DFT results

HSEsol+SOC run on MgLa2HfO6, (11-20) film, about 11 Å thick finished: ionization energy = 6.79 eV
r2SCAN+D4 run on HgCd2O3 (R-3m, #166), (10-10) surface plane, slab thickness = 5.9 Å finished: surface energy = 0.92 J/m2
revM06 run on VTiSc2O6 (R3, #146), neutral scandium vacancy (Vac_Sc) (site 2 of 2), supercell of 40 atoms (remark: not the ground state; doubtful) finished: calculated widest gap near the Fermi level = 3.094 eV
GGA-PBEsol run on NiCu2Mn (P4/mmm, #123) finished: volume = 11.6 Å³/atom
DSH run on La2NaC3O9F (P-6m2, #187), substitutional silicon impurity at the carbon site (Si_C) (site 1 of 2), 1-in-9 replacement finished: calculated widest gap near the Fermi level = 8.488 eV, calculated gap between filled and empty levels = 8.488 eV
r²SCAN run on NiRh3 (I4/mmm, #139), (1 0 0) surface plane, slab thickness = 7.4 Å (remark: doubtful) finished: work function = 4.91 eV
r²SCAN run on AlIn5Sb6 (P3m1, #156), neutral lithium in an interstitial position (Li_i), supercell of 36 atoms (remark: doubtful) finished: net spin moment of the cell = 0.100 μB, largest spin moment on one atom = 0.010 μB
r2SCAN+rVV10 run on Zn3Pt12Nb (P4/mmm, #123) finished: density of states within about 0.4 eV of the Fermi level = 0.623 states/eV per atom
HSE run on Be2HgZnS4 (Cm), (010) surface, 5.5 Å film finished: surface energy = 0.32 J/m2
HSE06+D3(BJ) run on SnIrS4 (C2/m, #12) finished: calculated band gap = 0.00 eV
MACE-MPA-0 (machine-learned potential) run on inverse Heusler AlFeMn2 finished: bulk modulus = 127 GPa
vdW-DF2 run on Ag2Te2Se (C2/m) (remark: doubtful: it includes the strain energy of another functional's geometry) finished: energy of formation = 0.23 eV/atom
r2SCAN+D3(BJ) run on ReMo2NbS8 (Imm2, #44), neutral native sulfur interstitial (S_i), supercell of 24 atoms (remark: doubtful: the cells may differ in a second way, such as a distortion that only some of them made, so their differences needn't come from the stated change) finished: calculated widest gap near the Fermi level = 0.341 eV, calculated gap between filled and empty levels = 0.341 eV
vdW-DF2 run on Mo2N3 (Cm), (010) surface, 8.5 Å film (remark: doubtful: it includes the strain energy of another functional's geometry) finished: surface energy = 2.06 J/m2
HSE run on Au3GeSb (P-1, #2), (0 1 0) surface plane, slab thickness = 12.4 Å (remark: doubtful: it includes the strain energy of another functional's geometry) finished: surface energy = 0.37 J/m2
sX-LDA run on LaPt (Fm-3m), (110) surface, 12.6 Å film finished: calculated band gap = 0.00 eV; vs experiment: bulk LaPt (Cmcm): band gap 0 eV (a metal, no gap)
GGA-PBEsol run on RuCo2CuAl4 (P4/mmm) finished: density of states within about 0.4 eV of the Fermi level = 0.366 states/eV per atom
HSE run on AuCs2As (Cmcm, #63), neutral gold vacancy (V_Au), supercell of 32 atoms finished: calculated widest gap near the Fermi level = 1.030 eV, calculated gap between filled and empty levels = 0.088 eV, largest spin moment on one atom = 0.220 μB
DFT-LDA run on In2Ag2STe2Se (C2, #5) (remark: doubtful: it includes the strain energy of another functional's geometry) finished: energy of mixing from Ag2In2STe3 and Ag2In2SSe3 in the C2 structure = 11.43 meV/atom
optB88-vdW run on Pt6ScMg8 (R-3, #148), (0001) surface plane, slab thickness = 10.8 Å finished: work function = 3.47 eV
r2SCAN+SOC run on Y8CTe3S3 (R-3m, #166), neutral yttrium vacancy (V_Y) (3-fold site), supercell of 30 atoms finished: density of states within about 0.4 eV of the Fermi level = 0.504 states/eV per atom
DFT-LDA run on InMo3S3 (P63/m, #176), (0001) surface plane, slab thickness = 4.4 Å (remark: doubtful: it includes the strain energy of another functional's geometry) finished: surface energy = 1.11 J/m2
r2SCAN-L run on Al5Ir4Ti (P4/mmm, #123) finished: density of states within about 0.2 eV of the Fermi level = 0.278 states/eV per atom
HSE run on ordered Cd0.25Zn0.75Te (P1, #1), substitutional mercury impurity at the cadmium site (Hg_Cd), 1-in-4 replacement (remark: doubtful: it includes the strain energy of another functional's geometry) finished: substitution energy = 0.62 eV
AM05 run on ordered In0.75Ga0.25Bi (P-43m, #215), substitutional silicon impurity at the gallium site (Si_Ga), 1-in-4 replacement (remark: doubtful: it includes the strain energy of another functional's geometry) finished: substitution energy = 0.95 eV
r2SCAN+rVV10 run on Ba4GeBr4 (C2/m, #12), neutral barium vacancy (V_Ba) (next to 5 Br and 1 Ge), supercell of 27 atoms (remark: doubtful: the moment doesn't fit the electron count, so bands are partly filled on this k-mesh) finished: net spin moment of the cell = 1 μB, largest spin moment on one atom = 0.514 μB
HSE run on Ni2Co3Fe2 (C2/m, #12) (remark: doubtful: it includes the strain energy of another functional's geometry) finished: energy of formation = -0.14 eV/atom
HSE run on Pd6NiCu (C2/m), neutral Pd vacancy (next to 3 Cu, 1 Ni and 8 Pd), 32-atom cell, from the pure elements (remark: doubtful: it includes the strain energy of another functional's geometry) finished: defect formation energy = 1.26 eV
GGA-PBEsol run on Pt2ZrSi2 (Fmmm, #69) finished: volume = 15.8 Å³/atom
r²SCAN run on orthorhombic yttrium orthoaluminate, substitutional lead impurity at the aluminum site (Pb_Al), 1-in-8 replacement finished: net spin moment of the cell = 1 μB, largest spin moment on one atom = 0.220 μB
rev-vdW-DF2 run on MoSnSe3Te (Pm, #6) finished: energy of formation = -0.20 eV/atom
HISS run on Fe2CoNi (Pmmm) finished: calculated band gap = 0.00 eV